Simulation summary

a-Al2O3 with a surface OH coverage of 7.2 per nm², Mo(CO)6 adsorbed on a full inhibitor layer of hexafluoroacetylacetone (enol) (bound by Hhfac + OH* → C5HO2F6* + H2O; 2.7 per nm²), lateral cell area: 1.11 nm² / transition-state theory on r2SCAN+rVV10 (remark: not checked against measurements; one patch of a glass that a learned potential made; the slab has a lower form; with estimated vibrations) / Arrhenius Ea for molecular desorption at 250 °C: 0.44 eV / log₁₀ of the Arrhenius prefactor for desorption of the intact molecule, in s⁻¹, at 250 °C: 16.4 / log10 of the molecular desorption rate constant in s⁻¹ at 150 °C: 11.2 / log10 of the molecular desorption rate constant in s⁻¹ at 250 °C: 12.2 / log10 of the molecular desorption rate constant in s⁻¹ at 350 °C: 12.9
bare (0001) face of ruthenium, (2,4-dimethylpentadienyl)(ethylcyclopentadienyl)ruthenium adsorbed on a full inhibitor layer of acetylacetone (enol) (bound by Hacac → C5H7O2* + ½ H2; 2.5 per nm²), lateral cell area: 1.57 nm² / transition-state theory on optB88-vdW//r2SCAN+rVV10 (remark: not checked against measurements; with estimated vibrations) / Arrhenius Ea for molecular desorption at 250 °C: 1.06 eV / log10 of the molecular desorption rate constant in s⁻¹ at 150 °C: 6.3 / log10 of the molecular desorption rate constant in s⁻¹ at 250 °C: 8.7 / log10 of the molecular desorption rate constant in s⁻¹ at 350 °C: 10.3